Computed values

H-saturated Si(100)-2×1 (two H per dimer, one on each Si), band of the skeletal bend at B bonded to two Cl and Si (mixed with the skeletal bend at Si bonded to B and three Si; motion of the slab's own bonds; one mode per cell) at the reacting site after the step Si-H* + BCl3 → Si-BCl2* + HCl, cell area 1.2 nm² by PBEsol (remark: the product may have lower forms; less sure, as it couples to atoms that were held) -> harmonic wavenumber 411 cm⁻¹
OH-terminated α-cristobalite SiO₂(101) with 4.9 single Si-OH groups per nm², band of the O-H stretch of weakly hydrogen-bonded OH bonded to Si (one mode per cell) at the reacting site after the step O-HfCl3* + N2H4 → O-HfCl2(NHNH2)* + HCl (earlier: HfCl4 binds at O-H and loses Cl as HCl), cell area 1.6 nm² by rev-vdW-DF2 (remark: such values missed their lab check in r2SCAN+rVV10; the product may have lower forms) -> harmonic wavenumber 3606 cm⁻¹